DFT results

At the PET-OMat-S+D3(BJ) (machine-learned potential) level, monoclinic Al5 Ga1 In1 P4 Sb3 (Cm, monoclinic) shows a polycrystalline P-wave velocity of 5.268 km s⁻¹, a transverse wave speed cT in a polycrystalline solid of 2.918 km s⁻¹ and a θD from the mean sound velocity of 334.5 K.
According to PBEsol, Hf2VN3 (Immm) has a polycrystalline P-wave velocity of 6.329 km s⁻¹, a transverse wave speed cT in a polycrystalline solid of 3.614 km s⁻¹ and a θD from the mean sound velocity of 544.0 K.
At the PBEsol level, tetragonal ordered Ta1.75Nb0.25Pt (I4mm, tetragonal) shows a polycrystalline P-wave velocity of 4.385 km s⁻¹, a transverse wave speed cT in a polycrystalline solid of 2.122 km s⁻¹ and a θD from the mean sound velocity of 277.1 K.
According to r²SCAN, rhombohedral C2 Mo3 P1 (R32, rhombohedral) has a polycrystalline P-wave velocity of 8.204 km s⁻¹, a transverse wave speed cT in a polycrystalline solid of 4.787 km s⁻¹ and a θD from the mean sound velocity of 694.0 K.
According to PET-OMAD-S (machine-learned potential), cubic Al1 Mg1 Zn1 (F-43m, cubic) has a polycrystalline P-wave velocity of 5.397 km s⁻¹, a transverse wave speed cT in a polycrystalline solid of 3.001 km s⁻¹ and a θD from the mean sound velocity of 372.7 K.
According to PET-OMat-S (machine-learned potential), GaAl3As2PSb (Cm) has a polycrystalline P-wave velocity of 5.383 km s⁻¹, a transverse wave speed cT in a polycrystalline solid of 3.090 km s⁻¹ and a θD from the mean sound velocity of 352.2 K.
At the PBEsol level, orthorhombic B2 Cd2 Co3 (Cmmm, orthorhombic) shows a polycrystalline P-wave velocity of 5.322 km s⁻¹, a transverse wave speed cT in a polycrystalline solid of 2.799 km s⁻¹ and a θD from the mean sound velocity of 415.4 K.
According to PBEsol, cubic Be4 In1 Ir1 (F-43m, cubic) has a polycrystalline P-wave velocity of 5.992 km s⁻¹, a transverse wave speed cT in a polycrystalline solid of 3.503 km s⁻¹ and a θD from the mean sound velocity of 527.6 K.
According to PET-OMAD-S (machine-learned potential), half-Heusler LiAlSn has a polycrystalline P-wave velocity of 4.575 km s⁻¹, a transverse wave speed cT in a polycrystalline solid of 2.691 km s⁻¹ and a θD from the mean sound velocity of 318.9 K.
At the HSEsol level, L12 AgCu3 shows a polycrystalline P-wave velocity of 4.517 km s⁻¹, a transverse wave speed cT in a polycrystalline solid of 2.211 km s⁻¹ and a θD from the mean sound velocity of 315.1 K.
According to PBEsol, monoclinic ordered La2Se2.75S0.25 (Pm, monoclinic) has a polycrystalline P-wave velocity of 4.222 km s⁻¹, a transverse wave speed cT in a polycrystalline solid of 2.291 km s⁻¹ and a θD from the mean sound velocity of 254.2 K.
At the PBEsol level, hexagonal Ag1 Cu3 Ti2 (P-6m2, hexagonal) shows a polycrystalline P-wave velocity of 5.309 km s⁻¹, a transverse wave speed cT in a polycrystalline solid of 2.698 km s⁻¹ and a θD from the mean sound velocity of 376.2 K.